Calculated properties

| compound | space group | theory | result |
|---|---|---|---|
| Ni3CdO4 | Pm-3m | revPBE | magnetization M 0.75 μB/atom |
| AgLiCl2 | Pmn21 | DFT (r2SCAN) | me* 0.44 mₑ |